Calculations on the gas-phase dissociative ionization e⁻ + IrCp(CO)(NH3) → IrCp(CO)⁺ + NH3 + 2 e⁻ with r²SCAN-D4//ωB97X-D3(BJ) (remark: not checked against measurements) yield a thermochemical threshold energy at 0 K of 8.51 eV.